At the r²SCAN level, the (110) surface of Mn2As2O7 (C2/m) (10.4 Å film) (remark: not the ground state) shows a net magnetic moment μ of 0.91 μB/atom.
At the HSE03 level, a (10-10) film of CoPt2O6 (about 13 Å thick (on the ordered crystal's own axes)) shows a net magnetic moment μ of 0.26 μB/atom.
According to HISS, MnFe2Ni (I4/mmm, tetragonal) has a net magnetic moment μ of 2.53 μB/atom.
At the GGA-PBEsol level, a (11-20)-cut slab of gadolinium oxide (Gd2O3) (about 7 Å thick, with La for the outermost Gd) shows a net magnetic moment μ of 1.40 μB/atom.
At the optB88-vdW level, the (110) surface of FeIr2Rh (Pmm2) (4.3 Å film) (remark: not the ground state) shows a net magnetic moment μ of 0.73 μB/atom.
According to GGA-PBEsol, Nb2Cu3Al (P63/mmc, hexagonal) has a net magnetic moment μ of 0.12 μB/atom.
At the GGA-PBEsol level, SrVO3 (P21/m, monoclinic) shows a net magnetic moment μ of 0.20 μB/atom.
At the GGA-PBEsol level, CrIr5(010) surface (Cmmm, orthorhombic) (17.0 Å film) shows a net magnetic moment μ of 0.12 μB/atom.